Cd4TeS3 (space group Pm-3m) was studied in DFT (PBEsol) (remark: doubtful: the cell and its end members may not have kept one structure), where its mixing energy relative to CdTe and CdS in the Fm3̄m structure equals 79.33 meV/atom.